formula  symmetry  theory  site moments (Cu) [μB]
C₂₆H₂₄CuF₂N₄O₈  P-1  r2SCAN+rVV10  0.66